{"formula": "a Si dangling bond (backed by three O) near the interface of SiO2 on Si0.75Ge0.25(001) strained to Si", "case": "3.6 Å into the amorphous SiO2 from interface 2, total charge 0, reaction: Si-H + H2S → Si-SH + H2", "xc": "RPBE + transition-state theory with a kT/h prefactor", "remark": "one path at one site in one model; the products have a lower arrangement; not checked against measurements", "log10 of the ZPE-corrected reverse rate constant in s⁻¹ at 125 °C": -9.2, "log10 of the ZPE-corrected reverse rate constant in s⁻¹ at 400 °C": 0.1}
{"formula": "MgO", "case": "nearest-neighbor V_O–Ga_Mg pair, charge 0, spin 1/2, about C4v symmetry, nucleus: O with 5 Mg at 2.09 to 2.10 Å and 1 Ga at 2.34 Å, 2.34 Å from the atom with the most spin", "xc": "PBEsol on HSE06 geometries", "¹⁷O isotropic hyperfine coupling constant [MHz]": -62.1, "uniaxial hyperfine constant b of the oxygen-17 nucleus (A∥ = a + 2b) [MHz]": -6.61, "nuclear quadrupole coupling constant of ¹⁷O [MHz]": -0.97, "integrated spin magnetization in the atom's Voronoi volume [electrons]": 0.051}
{"formula": "La at the bcc Mo Σ5 (310)[001] symmetric tilt GB", "case": "solute concentration at the boundary of 1 atom/0.78 nm²", "xc": "RPBE", "remark": "only its sign in r2SCAN was checked against measurements", "Rice-Wang ΔW_sep per solute, most favorable free-surface site on either side of the fracture (< 0 embrittling) [eV]": -3.36}
{"formula": "Bi/Sc co-doped CaTiO₃ perovskite (1 Bi replacing Ca and 1 Sc replacing Ti per 8 f.u.)", "case": "stress-free P1 structure, one SQS configuration, axes of the pseudocubic cell with a ≤ b ≤ c", "xc": "LDA", "remark": "not checked against measurements; the perovskite cell's tilts and polarity may come from its cation order; functionals disagree on how polar it is; includes local shifts around the defects", "average a-axis polar displacement of titanium atoms [angstrom]": 0.018, "mean Ti polar displacement ⟨ub⟩ [angstrom]": 0.026, "mean polar off-centring of titanium along the c axis [angstrom]": 0.014}
{"formula": "low-cristobalite SiO₂(101) (single-silanol coverage: 4.9 nm⁻²)", "case": "band of the symmetric C-H stretch of CH3 bonded to C (mixed with the symmetric C-H stretch of CH2 bonded to C and N; 2 modes per cell) at the reacting site after the step O-H* + SiMe3(NEt2) → O-SiMe2(NEt2)* + CH4, computational cell 1.6 nm² in area", "xc": "PBEsol", "remark": "the product may have lower forms", "bond length averaged over the stretching bonds [angstrom]": 1.103}
{"formula": "N_O + H near the interface of amorphous Al₂O₃ on amorphous InGa₃Zn₂O₈", "case": "in the amorphous InGa₃Zn₂O₈, 0.2 Å away from interface 1", "xc": "HSE06", "remark": "one site in one model; the glass itself may hold the carrier; the passivant doesn't stay bonded at the defect; includes a wider rearrangement of the stack; an unsure charge correction; this method missed its lab check", "Fermi level above the amorphous InGa₃Zn₂O₈ VBM at which charge states +4 and 0 have equal formation energy [eV]": 1.87}
{"formula": "aminated m-HfO₂(001) surface with bridging NH₂ and bridging OH coverages of 3.8 and 3.8 nm⁻², respectively", "case": "F atom (in C4F5; bonded to C; F-C 1.33 Å; one of 4 alike) of reacted hexafluorobutadiene (split into C4F5 (on O) and F (on Hf)), at a coverage of 0.95/nm²", "xc": "HSE06 ΔSCF on r²SCAN+rVV10 geometries", "remark": "its lab check passed, but had no case like this; the surface is metastable, as it has a lower form; other products may be lower", "F 1s binding energy (referenced to the vacuum level of the adsorbate-free surface, calibrated to one measured line) [eV]": 692.42}
{"formula": "MgZn3Se4", "sg": "P-43m", "case": "Er on Zn's site, an ordered alloy, with the pure elements as reservoirs", "xc": "HSE06", "remark": "the guest's 4f shell is frozen; not checked against measurements", "ΔHf (EF = E_VBM + Eg/2) [eV]": -1.89, "equilibrium charge state for a mid-gap Fermi level [e]": 1, "E_form at the VBM (q = +1) [eV]": -3.21}
{"formula": "C at an interstitial site near the interface of nitrided SiO₂ on 4H-SiC(11-20)", "case": "5.3 Å deep in a-SiO₂ from interface 2, coordination 1 O + 1 Si (q = +2), 1 O + 2 Si (q = -1)", "xc": "HISS", "remark": "one site in one model; includes a wider rearrangement of the stack; the same calculation in HSE06 missed its lab check", "U_eff (q = +1) [eV]": -0.66, "U_eff (q = 0) [eV]": 3.67}
{"formula": "In-Ga-Zn oxide (amorphous, 1:2:1 metal atomic ratio)", "case": "Ga atom (bonded to 5 O; 3.72 Å from the defect) at an O vacancy holding one H (charge -1; as H on metal; the missing O was bonded to 1 In and 2 Zn; nearest metals Zn at 1.7 Å, Zn at 1.9 Å, In at 2.3 Å, Ga at 3.3 Å and Ga at 3.7 Å)", "xc": "LAK on r²SCAN geometries", "remark": "such values missed their lab check; a learned potential made the glass; metals trap two of the electrons, and in HSE06 such forms are almost never as stable as charge +1", "quadrupole interaction constant C_Q of the ⁷¹Ga nucleus [MHz]": 10.4}
{"formula": "CoCp2 adsorbed on amorphous Al2O3 with 7.2 F per nm²", "case": "adsorbed as the whole molecule, 0.90 per square nanometre", "xc": "r²SCAN+rVV10", "remark": "one small patch, and a learned potential made the glass; the surface is metastable, as it has a lower form", "distortion energy of the surface on adsorption [eV]": 0.62, "energy cost of distorting the adsorbate from its free geometry to its adsorbed geometry [eV]": 0.21, "E_int between the deformed adsorbate and surface [eV]": -2.14, "nonlocal vdW term of the adsorption energy [eV]": -0.38}
{"formula": "Ir(100) with adsorbed Ir(CH₂CHCHCH₂)", "xc": "rev-vdW-DF2", "remark": "this method missed its lab check", "formation energy E_f with respect to solid iridium and gaseous CH₄ and H₂ [eV]": 2.60}
{"formula": "gaseous SnCl(NH2)3", "case": "name: triamidochlorotin", "xc": "binary-encounter-Bethe (BEB) theory on Hartree-Fock orbitals with an ωB97M-V threshold", "remark": "this method missed its lab check", "maximum total ionisation cross section by electron impact [Å²]": 14.4}
{"formula": "amorphous In-Zn oxide (In:Zn = 5:1)", "case": "O atom (bonded to 4 In at 2.15 to 2.63 Å), defect-free, quenched sample 5", "xc": "LAK on r²SCAN geometries", "remark": "such values missed their lab check; a learned potential made the glass", "C_Q (e²qQ/h) of ¹⁷O [MHz]": 3.35}
{"formula": "SiH3N(CH3)2 adsorbed on Si-terminated C54-TiSi2(111) precovered with 1.7 C6H6 per nm²", "case": "1.82 nm² cell", "xc": "RPBE//rev-vdW-DF2", "remark": "the same calculation in rev-vdW-DF2 missed its lab check on clean surfaces; an adsorbed state may be short-lived; the clean surface's cell may differ in width", "ΔE_ads relative to the clean surface (positive = weaker adsorption) [eV]": -0.01}
{"formula": "Ru diffusion along the Σ5(310)[001] STGB in fcc Rh", "xc": "PBEsol", "remark": "the same calculation in r2SCAN missed its lab check; not relaxed in its magnetic state", "energy change on segregation from the lowest-energy site in bulk Rh (negative if energetically favourable) [eV]": -0.09}